Computed values

Crystal; Case; Method; Remark; Result
gas-phase dissociative electron attachment e⁻ + TeH(tBu) → TeH⁻ + tBu; -; PBE0-D3(BJ)//ωB97X-D3(BJ); not checked against measurements; 0 K thermochemical limit for the reaction -0.09 eV
wurtzite GaN doped with 33.3% Yb on the cation sites; stress-free, one quasi-random Ga32Yb16N48 cell, lowest unconstrained path found for polarization reversal in 48 formula units; DFT (r2SCAN); not checked against measurements; energy barrier for polarization reversal 63.3 meV per formula unit
wurtzite Al0.67Sc0.33N doped with 16.7% B on the cation sites; (0001) film at -3% biaxial strain, one quasi-random Al24Sc16B8N48 cell; DFT (r2SCAN); the same calculation in r2SCAN+rVV10 missed its lab check; electromechanical coupling factor kt² 3.6 %
first intermediate in the aqueous cleavage of the Ge-Sn bond of Ge(OH)3-SnH3 (a cluster model of GeSn) by F⁻; "3 further explicit waters, etchant at 1 mol/L, associative path; at this point: adduct"; B3LYP-D4/C-PCM; -; "internuclear distance of the scissile Ge–Sn bond to the leaving group 2.620 angstrom; Ge-F bond length (entering group) 1.985 angstrom; angle θ between the newly formed bond and the bond to the leaving group (LG) 88 deg"
bare Ru(0001) surface; "reaction ZnEt* → Zn* + Et* (further dissociation; following ZnEt2 → ZnEt* + Et*; the grafted Zn is bonded to three Ru of the surface), 1.01 nm² cell"; transition-state theory on r2SCAN+rVV10; not checked against measurements; "log10 of the rate coefficient for crossing the barrier, in s⁻¹, at 100 °C 7.5; log10 of the rate coefficient for crossing the barrier, in s⁻¹, at 200 °C 8.5; log10 of the rate coefficient for crossing the barrier, in s⁻¹, at 300 °C 9.1; log10 of the rate coefficient for crossing the barrier, in s⁻¹, at 400 °C 9.6"
gaseous HfH2Cl⁺; singlet, cation of: chlorodihydridohafnium; ωB97X-D3(BJ); -; "ω_1 (harmonic, 6 modes in ascending order) 409 1/cm; ω_2 (harmonic, 6 modes in ascending order) 462 1/cm; ω_3 (harmonic, 6 modes in ascending order) 481 1/cm; ω_4 (harmonic, 6 modes in ascending order) 630 1/cm; ω_5 (harmonic, 6 modes in ascending order) 1839 1/cm; ω_6 (harmonic, 6 modes in ascending order) 1850 1/cm"
gas-phase dissociative electron attachment e⁻ + InH(NMe2)2 → In(NMe2)2 + H⁻; -; r2SCAN-D4//ωB97X-D3(BJ); not checked against measurements; 0 K thermochemical limit for the reaction 2.03 eV
wurtzite ZnO doped with 33.3% Ca on the cation sites; stress-free, one quasi-random Zn32Ca16O48 cell; r2SCAN+rVV10; -; "mass per unit volume 4.593 g cm⁻³; effective polar phonon frequency perpendicular to c 392 1/cm; effective frequency of polar phonons polarised along c 314 1/cm"